First-principles data

- a-InGaZnO4 (cooling rate 270 K/ps), In atom (bonded to 6 O; 3.35 Å from the defect) at an O vacancy (charge +2; the missing O was bonded to 1 In and 2 Ga; nearest metals Ga at 1.6 Å, Ga at 2.1 Å, In at 2.3 Å, In at 3.3 Å and Zn at 3.6 Å): HSE06 on r2SCAN geometries (remark: such values missed their lab check, which had only other elements; a learned potential made the glass; includes a lasting rearrangement of the glass) ¹¹⁵In quadrupolar coupling constant C_Q 185 MHz
- amorphous In-Ga-Zn oxide (In:Ga:Zn = 4:1:1), In atom (neighbours O at 2.07, 2.11, 2.16 and 2.21 Å; H at 1.80 Å; nearest metal Ga at 3.03 Å; 1.6 Å from the defect) at an O vacancy holding two H (charge +2; as one H on metal and a hydroxyl; the missing O was bonded to 2 In, 1 Ga and 1 Zn; nearest metals In at 1.6 Å, Ga at 2.4 Å, In at 2.5 Å, Zn at 2.8 Å and In at 3.7 Å): HSE06 on r2SCAN geometries (remark: such values missed their lab check, which had only other elements; a learned potential made the glass) ¹¹⁵In quadrupolar coupling constant C_Q -198 MHz, EFG asymmetry parameter η 0.47
- amorphous-phase In2O3, In atom (bonded to 6 O; 2.64 Å from the defect) at interstitial H (charge -1; as H on metal; nearest metals In at 1.9 Å, In at 1.9 Å, In at 2.6 Å, In at 2.6 Å and In at 3.8 Å): LAK on r2SCAN geometries (remark: such values missed their lab check, which had only other elements; a learned potential made the glass; usually not the lowest form at this charge) ¹¹⁵In quadrupolar coupling constant C_Q 225 MHz
- amorphous In-Zn mixed oxide with a molar In-to-Zn ratio of 1:1, In atom (bonded to 5 O; 2.86 Å from the defect) at interstitial H (charge +1; as a hydroxyl; nearest metals Zn at 2.4 Å, In at 2.5 Å, Zn at 2.6 Å, In at 2.6 Å and In at 2.7 Å): HSE06 on r2SCAN geometries (remark: such values missed their lab check, which had only other elements; a learned potential made the glass) ¹¹⁵In quadrupolar coupling constant C_Q 107 MHz
- amorphous multicomponent oxide with In, Ga and Zn cations in a mole ratio of 2:2:1, In atom (bonded to 5 O at 2.06 to 2.40 Å), melt-quench model no. 3, without defects: r²SCAN (remark: such values missed their lab check, which had only other elements; a learned potential made the glass) ¹¹⁵In quadrupolar coupling constant C_Q -298 MHz, EFG asymmetry parameter η 0.44
- amorphous In-Ga-Zn oxide (In:Ga:Zn = 5:1:3), In atom (bonded to 6 O; 3.40 Å from the defect) at an O vacancy holding two H (charge 0; as two H on metals; the missing O was bonded to 2 In and 1 Zn; nearest metals In at 2.1 Å, In at 2.1 Å, Zn at 2.2 Å, In at 3.2 Å and Zn at 3.2 Å): r²SCAN (remark: such values missed their lab check, which had only other elements; a learned potential made the glass; the sign means little, as η is near 1) ¹¹⁵In quadrupolar coupling constant C_Q -142 MHz, EFG asymmetry parameter η 0.97
- amorphous In-Ga-Zn oxide (In:Ga:Zn = 1:2:1), In atom (bonded to 6 O at 2.09 to 2.28 Å), defect-free, quenched sample 3: r²SCAN (remark: such values missed their lab check, which had only other elements; a learned potential made the glass) ¹¹⁵In quadrupolar coupling constant C_Q 131 MHz, EFG asymmetry parameter η 0.61
- amorphous multicomponent oxide with In, Ga and Zn cations in a mole ratio of 3:1:2, In atom (bonded to 5 O; to 6 O without the defect; 3.21 Å from the defect) at interstitial H (charge -1; as a hydroxyl; nearest metals In at 2.3 Å, In at 2.4 Å, In at 2.4 Å, In at 2.8 Å and In at 2.9 Å): LAK on r2SCAN geometries (remark: such values missed their lab check, which had only other elements; a learned potential made the glass; it may ionize in a larger cell; metals trap two of the electrons, and in HSE06 such forms are almost never as stable as charge +1; the sign means little, as η is near 1) ¹¹⁵In quadrupolar coupling constant C_Q 161 MHz
- amorphous In-Ga mixed oxide with a molar In-to-Ga ratio of 3:1, In atom (bonded to 6 O at 2.11 to 2.54 Å), melt-quench model no. 4, without defects: r²SCAN (remark: such values missed their lab check, which had only other elements; a learned potential made the glass) ¹¹⁵In quadrupolar coupling constant C_Q -229 MHz, EFG asymmetry parameter η 0.73
- amorphous In-Zn mixed oxide with a molar In-to-Zn ratio of 2:1, In atom (bonded to 6 O; 3.56 Å from the defect) at an O vacancy holding two H (charge +2; as one H on metal and a hydroxyl; the missing O was bonded to 4 In; nearest metals In at 2.1 Å, In at 2.2 Å, In at 2.7 Å, In at 3.1 Å and In at 3.5 Å): HSE06 on r2SCAN geometries (remark: such values missed their lab check, which had only other elements; a learned potential made the glass) ¹¹⁵In quadrupolar coupling constant C_Q -67 MHz
- amorphous multicomponent oxide with In, Ga and Zn cations in a mole ratio of 10:1:1, In atom (bonded to 6 O at 2.10 to 2.26 Å) (the lower in coupling of 2 such), melt-quench model no. 1, without defects: HSE06 on r2SCAN geometries (remark: such values missed their lab check, which had only other elements; a learned potential made the glass; the sign means little, as η is near 1) ¹¹⁵In quadrupolar coupling constant C_Q 186 MHz
- amorphous multicomponent oxide with In, Ga and Zn cations in a mole ratio of 4:2:3, In atom (with a share of the trapped electrons; neighbours O at 2.10, 2.25 and 2.25 Å; nearest metal Zn at 2.67 Å; 2.65 Å from the defect) at interstitial H (charge -1; as a hydroxyl; nearest metals Zn at 2.5 Å, In at 2.5 Å, In at 2.5 Å, In at 2.7 Å and Zn at 2.9 Å): r²SCAN (remark: such values missed their lab check, which had only other elements; a learned potential made the glass; it may ionize in a larger cell; metals trap two of the electrons, and in HSE06 such forms are almost never as stable as charge +1) ¹¹⁵In quadrupolar coupling constant C_Q -366 MHz, EFG asymmetry parameter η 0.75
- amorphous In-Ga oxide (In:Ga = 2:1), In atom (bonded to 6 O at 2.10 to 2.38 Å), defect-free, quenched sample 2: r²SCAN (remark: such values missed their lab check, which had only other elements; a learned potential made the glass) ¹¹⁵In quadrupolar coupling constant C_Q -227 MHz, EFG asymmetry parameter η 0.10
- amorphous multicomponent oxide with In, Ga and Zn cations in a mole ratio of 3:1:1, In atom (bonded to 6 O at 2.13 to 2.26 Å), melt-quench model no. 3, without defects: r²SCAN (remark: such values missed their lab check, which had only other elements; a learned potential made the glass) ¹¹⁵In quadrupolar coupling constant C_Q -188 MHz, EFG asymmetry parameter η 0.16
- amorphous In-Zn mixed oxide with a molar In-to-Zn ratio of 1:3, In atom (bonded to 5 O; 2.90 Å from the defect) at interstitial H (charge +1; as a hydroxyl; nearest metals Zn at 2.4 Å, Zn at 2.5 Å, Zn at 2.5 Å, Zn at 2.5 Å and In at 2.6 Å): LAK on r2SCAN geometries (remark: such values missed their lab check, which had only other elements; a learned potential made the glass; the sign means little, as η is near 1) ¹¹⁵In quadrupolar coupling constant C_Q -207 MHz
- amorphous multicomponent oxide with In, Ga and Zn cations in a mole ratio of 1:1:2, In atom (bonded to 5 O at 2.07 to 2.19 Å), melt-quench model no. 3, without defects: r²SCAN (remark: such values missed their lab check, which had only other elements; a learned potential made the glass) ¹¹⁵In quadrupolar coupling constant C_Q 267 MHz, EFG asymmetry parameter η 0.48
- amorphous multicomponent oxide with In, Ga and Zn cations in a mole ratio of 2:1:1, In atom (bonded to 5 O; 2.84 Å from the defect) at interstitial H (charge -1; as a hydroxyl; nearest metals Zn at 2.5 Å, Zn at 2.6 Å, Ga at 2.7 Å, In at 2.8 Å and Ga at 3.0 Å): r²SCAN (remark: such values missed their lab check, which had only other elements; a learned potential made the glass; the structure isn't a minimum in HSE06; metals trap two of the electrons, and in HSE06 such forms are almost never as stable as charge +1; includes a lasting rearrangement of the glass; the sign means little, as η is near 1) ¹¹⁵In quadrupolar coupling constant C_Q -250 MHz, EFG asymmetry parameter η 0.93
- amorphous multicomponent oxide with In, Ga and Zn cations in a mole ratio of 3:2:1, In atom (bonded to 5 O; to 6 O without the defect; 2.59 Å from the defect) at an O vacancy (charge +2; the missing O was bonded to 4 In; nearest metals In at 2.4 Å, In at 2.6 Å, In at 2.6 Å, In at 2.7 Å and Ga at 3.8 Å): HSE06 on r2SCAN geometries (remark: such values missed their lab check, which had only other elements; a learned potential made the glass) ¹¹⁵In quadrupolar coupling constant C_Q -339 MHz
- amorphous multicomponent oxide with In, Ga and Zn cations in a mole ratio of 5:1:6, In atom (bonded to 5 O; to 6 O without the defect; 3.91 Å from the defect) at interstitial H (charge -1; as a hydroxyl; nearest metals Zn at 2.4 Å, Zn at 2.5 Å, In at 2.5 Å, Zn at 2.5 Å and In at 2.9 Å): HSE06 on r2SCAN geometries (remark: such values missed their lab check, which had only other elements; a learned potential made the glass; metals trap two of the electrons, and in HSE06 such forms are almost never as stable as charge +1; includes a lasting rearrangement of the glass) ¹¹⁵In quadrupolar coupling constant C_Q 96 MHz
- amorphous In-Zn oxide (In:Zn = 5:1), In atom (bonded to 6 O at 2.10 to 2.30 Å), defect-free, quenched sample 1: HSE06 on r2SCAN geometries (remark: such values missed their lab check, which had only other elements; a learned potential made the glass) ¹¹⁵In quadrupolar coupling constant C_Q -185 MHz
- amorphous In-Ga mixed oxide with a molar In-to-Ga ratio of 1:1, In atom (bonded to 5 O at 2.10 to 2.24 Å), melt-quench model no. 4, without defects: LAK on r2SCAN geometries (remark: such values missed their lab check, which had only other elements; a learned potential made the glass) ¹¹⁵In quadrupolar coupling constant C_Q 235 MHz
- amorphous multicomponent oxide with In, Ga and Zn cations in a mole ratio of 2:3:1, In atom (bonded to 5 O at 2.13 to 2.19 Å), melt-quench model no. 2, without defects: r²SCAN (remark: such values missed their lab check, which had only other elements; a learned potential made the glass) ¹¹⁵In quadrupolar coupling constant C_Q 198 MHz, EFG asymmetry parameter η 0.42
- amorphous In-Ga-Zn oxide (In:Ga:Zn = 1:4:1), In atom (bonded to 5 O; 2.62 Å from the defect) at interstitial H (charge +1; as a hydroxyl; nearest metals Ga at 2.4 Å, Ga at 2.6 Å, In at 2.6 Å, Ga at 2.8 Å and Ga at 2.9 Å): HSE06 on r2SCAN geometries (remark: such values missed their lab check, which had only other elements; a learned potential made the glass; includes a lasting rearrangement of the glass) ¹¹⁵In quadrupolar coupling constant C_Q 241 MHz